DFT results

1. 2D NbOI2 (monolayer, NbOI2 prototype), ε_halogen-bridged = +4%, other axis fixed, relaxed from a polar start: r2SCAN meta-GGA (remark: not checked against measurements) valence band maximum relative to the vacuum above -5.475 eV, conduction band minimum relative to the vacuum above -4.435 eV
2. bilayer of α-In2Se3-type Al2Te3 (fourfold side up) on α-In2Se3-type Al2Te3 (fourfold side down) in AbBcA BcAaB stacking, bottom-up stacking notation, uppercase anions: r2SCAN+rVV10 (remark: not checked against measurements) valence band maximum relative to the vacuum above (at 0.30 of the way from Γ to M) -4.401 eV, share of the valence band maximum on layer 1 from the bottom 50 %, share of the valence band maximum on layer 2 from the bottom 50 %, conduction band minimum relative to the vacuum above (at 0.87 of the way from Γ to M) -3.324 eV, share of the conduction band minimum on layer 1 from the bottom 50 %, share of the conduction band minimum on layer 2 from the bottom 50 %
3. antiparallel bilayer of H-WTe2 in AbA CbC stacking, bottom-up stacking notation, uppercase anions: HSE06 on r2SCAN+rVV10 geometries (remark: not checked against measurements) valence band maximum relative to the vacuum above (at K) -4.997 eV, share of the valence band maximum on layer 1 from the bottom 50 %, share of the valence band maximum on layer 2 from the bottom 50 %, conduction band minimum relative to the vacuum above (at K) -3.531 eV, share of the conduction band minimum on layer 1 from the bottom 50 %, share of the conduction band minimum on layer 2 from the bottom 50 %
4. ZrSSe (S-Zr-Se from the bottom) on ZrS2 bilayer with the ZrS2 layer on AbC and the ZrSSe layer on BcA sites, stacking listed bottom to top, anions in uppercase, layers strained to a common in-plane lattice constant: DFT-LDA (remark: not checked against measurements) valence band maximum relative to the vacuum above -5.873 eV, conduction band minimum relative to the vacuum above -5.707 eV
5. antiparallel bilayer of H-WTe2 on GaS in AbbA BaB stacking, stacking listed bottom to top, anions in uppercase, layers strained to a common in-plane lattice constant: DFT-LDA (remark: not checked against measurements) valence band maximum relative to the vacuum above -5.027 eV, conduction band minimum relative to the vacuum above -3.971 eV
6. 4-layer GaS slab in the AbbA/CaaC/AbbA/BaaB stacking order, bottom-up stacking notation, uppercase anions: r2SCAN+rVV10 (remark: not checked against measurements) valence band maximum relative to the vacuum above (at 0.03 of the way from Γ to K) -5.972 eV, share of the valence band maximum on layer 1 from the bottom 14 %, share of the valence band maximum on layer 2 from the bottom 37 %, share of the valence band maximum on layer 3 from the bottom 36 %, share of the valence band maximum on layer 4 from the bottom 13 %, conduction band minimum relative to the vacuum above (at M) -3.892 eV
7. van der Waals heterostructure of monolayer PtS2 on polar monolayer Ga2Te3 (α-In2Se3 structure), 2×2/√3×√3 stacking, 30° rotation, mismatch taken up by the polar layer, its sixfold-coordinated side facing PtS2 and its dipole pointing away: rev-vdW-DF2 (remark: not checked against measurements; rough, as the gap is nearly or fully closed) valence band maximum relative to the vacuum above -5.470 eV, conduction band minimum relative to the vacuum above -5.384 eV
8. bilayer of GaSe-type GaInS2 (S-In-Ga-S from the bottom) on SnS2 in AbC AbbA stacking, stacking listed bottom to top, anions in uppercase, layers strained to a common in-plane lattice constant: rev-vdW-DF2 with spin-orbit coupling (remark: not checked against measurements) valence band maximum relative to the vacuum above (at 0.28 of the way from Γ to K) -6.238 eV, share of the valence band maximum on layer 1 from the bottom 20 %, share of the valence band maximum on layer 2 from the bottom 80 %, conduction band minimum relative to the vacuum above (at M) -5.105 eV, share of the conduction band minimum on layer 1 from the bottom 96 %, share of the conduction band minimum on layer 2 from the bottom 4 %
9. 5-layer MoSe2 in AbA BcB CaC BcB AbA stacking, bottom-up stacking notation, uppercase anions: DFT-LDA (remark: not checked against measurements) valence band maximum relative to the vacuum above -5.081 eV, conduction band minimum relative to the vacuum above -4.271 eV
10. bilayer of H-MoSTe (S-Mo-Te from the bottom) on H-MoSTe (Te-Mo-S from the bottom) in AbA BaB stacking, bottom-up stacking notation, uppercase anions: DFT-LDA (remark: not checked against measurements) valence band maximum relative to the vacuum above -3.841 eV, conduction band minimum relative to the vacuum above -3.636 eV
11. parallel bilayer of Bi2SeTe2 in AbCaB CaBcA stacking, bottom-up stacking notation, uppercase anions: DFT-LDA (remark: not checked against measurements) valence band maximum relative to the vacuum above -5.227 eV, conduction band minimum relative to the vacuum above -4.799 eV
12. a bilayer of SnSSe (Se-Sn-S from the bottom) on SnSe2 in AbC AcB stacking, sites lettered from the bottom, anions in capitals, strained to a common lattice: rev-vdW-DF2 (remark: not checked against measurements) valence band maximum relative to the vacuum above -6.347 eV, conduction band minimum relative to the vacuum above -5.750 eV
13. a bilayer of PtSSe (Se-Pt-S from the bottom) on SnS2 in AbC AcB stacking, sites lettered from the bottom, anions in capitals, strained to a common lattice: optB86b-vdW (remark: not checked against measurements) valence band maximum relative to the vacuum above -6.503 eV, conduction band minimum relative to the vacuum above -5.987 eV
14. bilayer of GaSe-type GaInSe2 (Se-Ga-In-Se from the bottom) on ZrSe2 in AbC BaaB stacking, stacking listed bottom to top, anions in uppercase, layers strained to a common in-plane lattice constant: HSE06 on r2SCAN+rVV10 geometries (remark: not checked against measurements) valence band maximum relative to the vacuum above (at 0.18 of the way from Γ to K) -6.495 eV, share of the valence band maximum on layer 1 from the bottom 18 %, share of the valence band maximum on layer 2 from the bottom 82 %, conduction band minimum relative to the vacuum above (at M) -5.302 eV, share of the conduction band minimum on layer 1 from the bottom 99 %, share of the conduction band minimum on layer 2 from the bottom 1 %